{"formula": "trigonal SrAg2Te2", "sg": "P-3m1", "xc": "AM05", "heat of formation [eV atom⁻¹]": -0.71}
{"formula": "cubic In3BN4", "sg": "P-43m", "xc": "HSE06", "heat of formation [eV atom⁻¹]": 0.09}
{"formula": "monoclinic Sc6IrRuPt4", "sg": "C2/m", "xc": "HSE06", "heat of formation [eV atom⁻¹]": -1.25}
{"formula": "orthorhombic NiSbSe", "sg": "Pmn21", "xc": "HSE06", "remark": "doubtful: it includes the strain energy of another functional's geometry", "heat of formation [eV atom⁻¹]": -0.33}